| formula | system | method | remark | result |
|---|---|---|---|---|
| rearranged, initially bare monoclinic HfO₂(001) surface in which 0.9 O atoms per nm² have each been replaced by 2 F | reaction O(surface) + F2(g) → 2 F(surface) + 1/2 O2(g), 1.05 nm² slab cell | rev-vdW-DF2//r²SCAN+rVV10 | not checked against measurements; a rebuilt layer, which a real surface needn't reach | ΔEr averaged over coverage from 0 to this value -5.86 eV |
| initially bare C-type (bixbyite) In₂O₃(111) after 2-for-1 substitution of F for O at 1.7 O sites per square nanometer | reaction O(surface) + F2(g) → 2 F(surface) + 1/2 O2(g), 1.78 nm² slab cell | r²SCAN+rVV10 | not checked against measurements | ΔEr averaged over coverage from 0 to this value -5.40 eV |
| β-Si₃N₄(0001) terminated with 6.0 NH₂ and 6.0 NH per nm², at an adsorbed HCl coverage of 4.0 per nm² | reaction HCl(g) → HCl(surface, split or whole), 1.50 nm² slab cell | rev-vdW-DF2//r²SCAN+rVV10 | not checked against measurements | ΔEr averaged over coverage from 0 to this value -1.03 eV; average reaction energy from 2.7 per nm² to this coverage -0.82 eV |
| initially bare NiAl(110), after adsorbing 1.1 F per nm² | reaction HF(g) → F(surface) + 1/2 H2(g), 0.92 nm² cell | RPBE//r²SCAN+rVV10 | r2SCAN+rVV10 missed its lab check | ΔEr averaged over coverage from 0 to this value -0.72 eV |
| Al(110) + 4.4 Cl/nm² (adsorbed on the bare surface) | reaction Cl(g) → Cl(surface), 0.90 nm² slab cell | r²SCAN+rVV10 | this method missed its lab check | ΔEr averaged over coverage from 0 to this value -3.82 eV |
| AlN(101̄0), starting from the clean surface, with 1.1 N per nm² each exchanged for 3 F | reaction N(surface) + 3/2 F2(g) → 3 F(surface) + 1/2 N2(g), 0.93 nm² slab cell | rev-vdW-DF2//r²SCAN+rVV10 | not checked against measurements | ΔEr averaged over coverage from 0 to this value -13.82 eV |
| Ir(111), with a quarter layer of O in fcc hollows (2×2), after adsorbing 7.9 Cl per nm² | reaction Cl(g) → Cl(surface), 1.02 nm² cell | r²SCAN+rVV10 | this method missed its lab check | ΔEr averaged over coverage from 0 to this value -2.72 eV |
| MgO(100), starting from the clean surface, with 2.8 O per nm² each exchanged for 2 F | reaction O(surface) + F2(g) → 2 F(surface) + 1/2 O2(g), 1.41 nm² slab cell | HSE06//r²SCAN+rVV10 | not checked against measurements; a rebuilt layer, which a real surface needn't reach | ΔEr averaged over coverage from 0 to this value -5.22 eV |
| Cu(111) + 6.1 Cl/nm² (adsorbed on the bare surface) | reaction 1/2 Cl2(g) → Cl(surface), 0.66 nm² slab cell | r²SCAN+rVV10 | this method missed its lab check | ΔEr averaged over coverage from 0 to this value -2.34 eV; average reaction energy from 4.6 per nm² to this coverage -2.36 eV |
| Cl/InP(110) with 2.7 Cl atoms nm⁻² adsorbed on the originally clean surface | reaction Cl(g) → Cl(surface), 1.47 nm² slab cell | RPBE//r²SCAN+rVV10 | r2SCAN+rVV10 missed its lab check on metals; a rebuilt layer, which a real surface needn't reach | ΔEr averaged over coverage from 0 to this value -2.74 eV |
| 4H-SiC(0001), with one H on each top Si atom, after adsorbing 3.1 HCl per nm² | reaction HCl(g) → HCl(surface, split or whole), 0.98 nm² slab cell | r²SCAN+rVV10 | this method missed its lab check on metals; a rebuilt layer, which a real surface needn't reach; on the hexagonally stacked one of this polytype's two terraces | ΔEr averaged over coverage from 0 to this value -0.54 eV; average reaction energy from 2.0 per nm² to this coverage -0.42 eV |
| clean p(2×2)-reconstructed Ge(100) surface with asymmetric (buckled) dimers after uptake of 1.6 Cl atoms/nm² | reaction HCl(g) → Cl(surface) + 1/2 H2(g), 1.28 nm² slab cell | rev-vdW-DF2//r²SCAN+rVV10 | r2SCAN+rVV10 missed its lab check on metals | ΔEr averaged over coverage from 0 to this value -1.16 eV |
| HBr adsorbed on clean Si(100)-p(2×2) with tilted dimers, 3.4 molecules nm⁻² | reaction HBr(g) → HBr(surface, split or whole), 1.18 nm² slab cell | HSE06//r²SCAN+rVV10 | r2SCAN+rVV10 missed its lab check on metals | ΔEr averaged over coverage from 0 to this value -2.88 eV; average reaction energy from 1.7 per nm² to this coverage -2.92 eV |
| initially bare C-type (bixbyite) Y₂O₃(111) after 2-for-1 substitution of Cl for O at 1.5 O sites per square nanometer | reaction O(surface) + 2 HCl(g) → 2 Cl(surface) + H2O(g), 1.94 nm² slab cell | RPBE//r²SCAN+rVV10 | not checked against measurements | ΔEr averaged over coverage from 0 to this value -2.89 eV; average reaction energy from 0.5 per nm² to this coverage -2.83 eV |
| 1L MoS₂, adsorbed fluorine at an areal density of 11.5 atoms/nm² | reaction F(g) → F(surface), 1.40 nm² slab cell | RPBE//r²SCAN+rVV10 | not checked against measurements; a rebuilt layer, which a real surface needn't reach; its electronic state is in doubt | ΔEr averaged over coverage from 0 to this value -2.71 eV |
| Mo(110) + 4.8 S/nm² (adsorbed on the bare surface) | reaction 1/2 S2(g) → S(surface), 0.84 nm² slab cell | RPBE//r²SCAN+rVV10 | r2SCAN+rVV10 missed its lab check | ΔEr averaged over coverage from 0 to this value -3.29 eV; average reaction energy from 3.6 per nm² to this coverage -2.95 eV |
| initially bare monoclinic ZrO2(-111), after adsorbing 3.0 HCl per nm² | reaction HCl(g) → HCl(surface, split or whole), 1.33 nm² cell | RPBE//r²SCAN+rVV10 | not checked against measurements | ΔEr averaged over coverage from 0 to this value -1.00 eV; average reaction energy from 1.5 per nm² to this coverage -0.83 eV |
| TiN(111), with a full layer of O in the places of the next N, after adsorbing 3.2 F per nm² | reaction F(g) → F(surface), 0.93 nm² slab cell | r²SCAN+rVV10 | not checked against measurements; a rebuilt layer, which a real surface needn't reach | ΔEr averaged over coverage from 0 to this value -5.03 eV |
| F/GaN(101̄0) with 12.2 F atoms nm⁻² adsorbed on the originally clean surface | reaction 1/2 F2(g) → F(surface), 0.99 nm² slab cell | HSE06//r²SCAN+rVV10 | not checked against measurements; a rebuilt layer, which a real surface needn't reach | ΔEr averaged over coverage from 0 to this value -3.15 eV; average reaction energy from 6.1 per nm² to this coverage -3.13 eV |
| SiO₂(101) (α-cristobalite, 4.9 single silanols per nm² as prepared) after adsorption of HCl to a coverage of 3.7 per nm² | reaction HCl(g) → HCl(surface, split or whole), 1.63 nm² slab cell | RPBE//r²SCAN+rVV10 | not checked against measurements | ΔEr averaged over coverage from 0 to this value -0.12 eV; average reaction energy from 2.5 per nm² to this coverage 0.03 eV |
| Pt(111) + 11.2 H/nm² (adsorbed on the bare surface) | reaction H(g) → H(surface), 0.80 nm² slab cell | rev-vdW-DF2//r²SCAN+rVV10 | r2SCAN+rVV10 missed its lab check; r2SCAN+rVV10's magnetism here may be an artefact | ΔEr averaged over coverage from 0 to this value -2.83 eV |
| initially bare wurtzite ZnO(101̄0) with 3.0 O per 100 Å² each replaced by 2 Br | reaction O(surface) + 2 HBr(g) → 2 Br(surface) + H2O(g), 1.34 nm² slab cell | r²SCAN+rVV10 | not checked against measurements; a rebuilt layer, which a real surface needn't reach | ΔEr averaged over coverage from 0 to this value -2.79 eV; average reaction energy from 1.5 per nm² to this coverage -2.78 eV |
| Ru(0001) + 4.0 H/nm² (adsorbed on the bare surface) | reaction H(g) → H(surface), 0.76 nm² slab cell | RPBE//r²SCAN+rVV10 | r2SCAN+rVV10 missed its lab check | ΔEr averaged over coverage from 0 to this value -2.75 eV |
| rearranged form of fluorinated rutile TiO2(110), with terminal F and bridging F, after replacing 0.9 O per nm² by 2 F each | reaction O(surface) + F2(g) → 2 F(surface) + 1/2 O2(g), 1.15 nm² slab cell | RPBE//r²SCAN+rVV10 | not checked against measurements; sensitive to the slab's thickness | ΔEr averaged over coverage from 0 to this value -3.75 eV |